First-principles data

BaSr2Co3O6 (C2) by DFT (LDA) => mean distance from Ba to its 14 nearest neighbours 2.978 Å, mean distance from Sr to its 14 nearest neighbours 2.928 Å